Calculated properties

With HSE06, we obtain for Cr$_{\mathrm{V}}$ in tetragonal VRu$_{2}$Si (P4/mmm) (1 out of 8) (remark: doubtful) a density of states within about 0.4 eV of the Fermi level of 0.158 states/eV per atom and a net spin moment of the cell of 9.044 μB.

With r²SCAN+rVV10, we obtain for Ni substituting for Co in MoIr2Co (Cmcm) (1 in 8) a density of states within about 0.4 eV of the Fermi level of 0.818 states/eV per atom.

With PBEsol, we obtain for Co$_{\mathrm{Ni}}$ in orthorhombic MgNi$_{2}$O$_{4}$ (Cmcm) (1 out of 12) a density of states within about 0.4 eV of the Fermi level of 0.416 states/eV per atom, a spin polarisation near the Fermi level of 6.18 %, a net spin moment of the cell of 10.69 μB and a largest spin moment on one atom of 0.793 μB.

With GFN1-xTB (tight binding), we obtain for Pb substituting for As in Nb3AsSe3 (P63/m) (1 in 4) a density of states within about 0.4 eV of the Fermi level of 1.419 states/eV per atom.

Calculations on tetragonal Cd$_{2}$Sn$_{2}$Se$_{3}$Te (P4mm) with r2SCAN yield a density of states within about 0.4 eV of the Fermi level of 0.151 states/eV per atom.

With LDA, we obtain for Ta4WRu3 (I4/mmm) a density of states within about 0.4 eV of the Fermi level of 0.888 states/eV per atom.

Calculations on Ta12GeSe23 (P31m) with r²SCAN+D3(BJ) yield a density of states within about 0.4 eV of the Fermi level of 0.626 states/eV per atom.

Calculations on a neutral Al vacancy (4-fold site) in LaIr2CoAl4 (R-3m) (32-atom cell) with vdW-DF yield a density of states within about 0.4 eV of the Fermi level of 0.527 states/eV per atom.

With EV93, we obtain for Cu$_{\mathrm{Si}}^{0}$ in tetragonal TiCuGeSi (P4/nmm) (supercell of 32 atoms) a density of states within about 0.4 eV of the Fermi level of 0.480 states/eV per atom.

Calculations on tetragonal HfTiMnRh (P4mm) with HISS yield a density of states within about 0.4 eV of the Fermi level of 0.176 states/eV per atom.

With HSE06, we obtain for a neutral N interstitial in Al5N4P (I-4m2) (50-atom cell) a density of states within about 0.4 eV of the Fermi level of 0.054 states/eV per atom.

Calculations on S$_{\mathrm{Te}}$ in cubic Pd$_{3}$Te$_{4}$ (Fd-3m) (12.5% S substitution) with PBEsol yield a density of states within about 0.4 eV of the Fermi level of 0.555 states/eV per atom.

With SOGGA11, we obtain for monoclinic Sr$_{2}$YScAu$_{4}$Zn$_{4}$ (C2/m) a density of states within about 0.4 eV of the Fermi level of 0.702 states/eV per atom.

With HSE06, we obtain for Mn$_{\mathrm{Mg}}$ (next to 5 Au, 3 In and 6 Mg) in rhombohedral Mg$_{4}$Au$_{3}$In (R-3m) (6.25% Mn substitution) a density of states within about 0.4 eV of the Fermi level of 0.265 states/eV per atom, a spin polarisation near the Fermi level of -8.28 %, a net spin moment of the cell of 3.971 μB and a largest spin moment on one atom of 4.443 μB.

Calculations on tetragonal MgY$_{2}$Cu$_{2}$ (P4/mbm) with HISS yield a density of states within about 0.4 eV of the Fermi level of 0.722 states/eV per atom.

Calculations on Pt$_{\mathrm{Au}}$ (14-fold site) in rhombohedral Mg$_{4}$Au$_{3}$Cu (R-3m) (1 out of 12) with PBEsol yield a density of states within about 0.4 eV of the Fermi level of 0.277 states/eV per atom.

With SOGGA, we obtain for Zr$_{\mathrm{Nb}}$ (next to 12 Al) in orthorhombic Ti$_{3}$Nb$_{3}$Al$_{10}$ (Cmmm) (1 out of 6) a density of states within about 0.4 eV of the Fermi level of 0.550 states/eV per atom.

Calculations on cubic La$_{3}$CSb (Pm-3m) with PBEsol yield a density of states within about 0.4 eV of the Fermi level of 0.716 states/eV per atom.

With HSEsol, we obtain for orthorhombic HfPd$_{2}$Cu (Pmmn) a density of states within about 0.4 eV of the Fermi level of 0.316 states/eV per atom.

With rev-vdW-DF2, we obtain for cubic ZrCu$_{2}$Ga (Fm-3m) a density of states within about 0.4 eV of the Fermi level of 0.301 states/eV per atom.

With HSE06, we obtain for Sb$_{\mathrm{Bi}}$ (8-fold site) in tetragonal CuHf$_{2}$Bi$_{3}$ (P-4m2) (1 out of 12) a density of states within about 0.4 eV of the Fermi level of 0.406 states/eV per atom.

Calculations on NbWV2S8 (Pmm2) with r²SCAN+D3(BJ) yield a density of states within about 0.4 eV of the Fermi level of 0.280 states/eV per atom, a spin polarisation near the Fermi level of -33.58 % and a largest spin moment on one atom of 1.302 μB.

Calculations on Vac$_{\mathrm{Mo}}^{0}$ in cubic V$_{6}$MoAl (Pm-3) (supercell of 32 atoms) with HSE06 yield a density of states within about 0.4 eV of the Fermi level of 0.817 states/eV per atom.

Calculations on Ru$_{\mathrm{Pt}}$ (site 3 of 4) in monoclinic TiPt$_{4}$Pd$_{3}$Si$_{8}$ (Pm) (1 out of 8) with HSE06 yield a density of states within about 0.4 eV of the Fermi level of 0.262 states/eV per atom.

Calculations on Nb2CN (P-6m2) with PBEsol yield a density of states within about 0.4 eV of the Fermi level of 0.389 states/eV per atom.

With PBEsol, we obtain for a neutral Sc-on-Pt antisite (5-fold site) in La2ScPt3Si4 (P-4m2) (30-atom cell) a density of states within about 0.4 eV of the Fermi level of 0.446 states/eV per atom.

With r2SCAN, we obtain for orthorhombic Nb$_{3}$Ag$_{2}$ (Fmmm) a density of states within about 0.4 eV of the Fermi level of 0.623 states/eV per atom, a shear modulus (Hill average) of 58.16 GPa, a Young's modulus (Hill average) of 154.8 GPa, a Poisson's ratio (Hill average) of 0.331, a longitudinal speed of sound in a polycrystal of 4.980 km/s and a transverse speed of sound in a polycrystal of 2.503 km/s.

Calculations on orthorhombic Sc$_{4}$BiTe$_{3}$ (Pmm2) with r²SCAN+SOC yield a density of states within about 0.4 eV of the Fermi level of 0.606 states/eV per atom.

With r²SCAN+D3(BJ), we obtain for hexagonal SrMg$_{5}$ (P6/mmm) a density of states within about 0.4 eV of the Fermi level of 0.545 states/eV per atom.

With r2SCAN, we obtain for Mo2WAl3O12 (C2/m) (remark: doubtful: the cells may differ in a second way, such as a distortion that only some of them made, so their differences needn't come from the stated change) a density of states within about 0.4 eV of the Fermi level of 0.153 states/eV per atom and an energy of mixing from WAlO4 and MoAlO4 in the Cmmm structure of -39.38 meV/atom.

With r2SCAN, we obtain for Ni$_{\mathrm{Pd}}$ (next to 2 Au and 10 Pd) in cubic Pd$_{7}$Au (Fm-3m) (1 out of 28) a density of states within about 0.4 eV of the Fermi level of 1.200 states/eV per atom, a spin polarisation near the Fermi level of -34.39 % and a largest spin moment on one atom of 1.294 μB.

Calculations on monoclinic LaPd$_{8}$Cu$_{4}$ (C2/m) with HISS yield a density of states within about 0.4 eV of the Fermi level of 0.262 states/eV per atom.